NaMoS2O8 (#147) by r²SCAN+U → computed direct gap E_g^dir 4.59 eV
C8H6N2O5W (#2) by DFT-HSE06 → computed direct gap E_g^dir 3.61 eV, computed fundamental gap including spin–orbit effects 3.52 eV, computed direct gap E_g,dir with spin-orbit coupling included 3.52 eV
C20H26N4NiO8 (P-1) by DFT-HSE06 → computed direct gap E_g^dir 3.48 eV, computed fundamental gap including spin–orbit effects 3.48 eV
GeAs4Se8 (#216) by DFT-HSE06 → computed direct gap E_g^dir 1.49 eV, computed fundamental gap including spin–orbit effects 0.86 eV
YLa5P6 (#12) by DFT-HSE06 → computed direct gap E_g^dir 0.50 eV, computed fundamental gap including spin–orbit effects 0.00 eV
Li6BiSb (R-3m) by DFT-HSE06 → computed direct gap E_g^dir 1.69 eV, computed fundamental gap including spin–orbit effects 0.41 eV, computed direct gap E_g,dir with spin-orbit coupling included 1.30 eV
NpMn2Ba2N6 (#166) by DFT-HSE06 → computed direct gap E_g^dir 0.51 eV
hexagonal GeSb2Te4 (R-3m) by GW (G0W0 from r²SCAN) → computed direct gap E_g^dir 0.57 eV, quasiparticle weight at the valence band maximum 0.76, Z_CBM 0.76
ZrHg3Se2Br6 (#14) by DFT-HSE06 → computed direct gap E_g^dir 3.24 eV, computed fundamental gap including spin–orbit effects 3.00 eV, computed direct gap E_g,dir with spin-orbit coupling included 3.21 eV
PmNaTe2 (#166) by DFT-HSE06 (remark: 4f levels left out) → computed direct gap E_g^dir 2.77 eV, computed fundamental gap including spin–orbit effects 1.42 eV, computed direct gap E_g,dir with spin-orbit coupling included 2.50 eV
PaIn2Br6 (#14) by DFT-HSE06 → computed direct gap E_g^dir 3.22 eV
SnCaFr2Cl6 (#225) by DFT-HSE06 → computed direct gap E_g^dir 4.47 eV, computed fundamental gap including spin–orbit effects 4.38 eV, computed direct gap E_g,dir with spin-orbit coupling included 4.38 eV
BaMoO6Se (#14) by DFT-HSE06 → computed direct gap E_g^dir 4.55 eV, computed fundamental gap including spin–orbit effects 4.41 eV
Cu2NaRb2F7 (#139) by DFT-HSE06 → computed direct gap E_g^dir 3.66 eV
RuZnSr2O6 (#14) by DFT-HSE06 → computed direct gap E_g^dir 1.18 eV
K3Tm2SbTe6 (C2/m) by DFT-HSE06 (remark: 4f levels left out) → computed direct gap E_g^dir 2.62 eV, computed fundamental gap including spin–orbit effects 2.34 eV, computed direct gap E_g,dir with spin-orbit coupling included 2.39 eV
C16H6S6 (#15) by DFT-HSE06 → computed direct gap E_g^dir 2.31 eV, computed fundamental gap including spin–orbit effects 2.06 eV
Ca5VO6 (C2/m) by DFT-HSE06 → computed direct gap E_g^dir 3.25 eV
BiLiFr2I6 (#225) by DFT-HSE06 → computed direct gap E_g^dir 3.11 eV, computed fundamental gap including spin–orbit effects 1.96 eV, computed direct gap E_g,dir with spin-orbit coupling included 1.96 eV
NpAgSbS4 (#74) by DFT-HSE06 → computed direct gap E_g^dir 1.26 eV
Cu2SrGeS4 (#121) by DFT-HSE06 → computed direct gap E_g^dir 1.97 eV, computed fundamental gap including spin–orbit effects 1.97 eV; vs experiment: Cu2SrGeS4 (trigonal): band gap = 2.8 eV
C30H24O4P2 (#2) by DFT-HSE06 → computed direct gap E_g^dir 4.86 eV, computed fundamental gap including spin–orbit effects 4.81 eV
C4H9NaO7 (#2) by DFT-HSE06 → computed direct gap E_g^dir 4.50 eV, computed fundamental gap including spin–orbit effects 4.50 eV
Gd2ICl5 (Pm) by DFT-HSE06 → computed direct gap E_g^dir 3.79 eV, computed fundamental gap including spin–orbit effects 3.41 eV